formula	symmetry	method	formation energy [eV/atom]	observed
Ba$_3$Pd$_2$As$_4$	C2/m	r²SCAN+rVV10	-1.08	-
Y$_8$IrZn$_2$	C2/m	r²SCAN	-0.32	-
LaY$_3$Co$_8$P$_8$	P4/mmm	r²SCAN	-1.03	-
CuAu$_6$Zn$_2$	P4$_2$/mnm	r²SCAN	-0.14	-
Ba$_8$P$_5$H	I$\bar{4}$	r²SCAN+rVV10	-1.21	-
CaNi2Al4	Pnma	r²SCAN	-0.42	-
ordered LaSe$_{0.25}$S$_{0.75}$	Cmmm	r²SCAN+rVV10	-2.41	-
Y$_2$MgPt$_2$	P4/mbm	r²SCAN	-1.11	-
NbCrRuZn	F-43m	r²SCAN	-0.21	-
K$_2$Ag$_2$HfTe$_4$	C222	r²SCAN+rVV10	-0.83	-
Sr$_4$Bi$_2$O	I4mm	r²SCAN+rVV10	-1.74	-
CuNiSbSe$_3$	P2$_1$2$_1$2$_1$	r²SCAN	-0.28	-
RbKMo$_2$N$_4$	I$\bar{4}$	r²SCAN	-0.53	-
FeIn2Se4	I-42m	r²SCAN+rVV10	-0.58	-
Fr$_2$VSe$_3$	Cmcm	r²SCAN+rVV10	-1.23	-
Ba$_2$SrAg$_2$	P4/mbm	r²SCAN	-0.22	-
Zr$_2$Ru	I4/mmm	r²SCAN	-0.44	-
Ni$_3$Zn$_4$	P6$_3$/m	r²SCAN	-0.17	-
Cs2TiCl6	Fm-3m	r²SCAN+rVV10	-2.24	formation enthalpy -1797 kJ/mol
Sm2H4S	R-3m	r²SCAN	-1.18	-
Cu$_6$ZnIn	Pmm2	r²SCAN	-0.03	-
Mg$_2$Cu$_6$As$_5$	I4/mmm	r²SCAN	-0.06	-
CaPdPtGe$_2$	P4/nmm	r²SCAN	-0.79	-
S	Fddd	r²SCAN+rVV10	0.09	S (monoclinic, P21/c): formation enthalpy 0.3 kJ/mol (relative to orthorhombic S)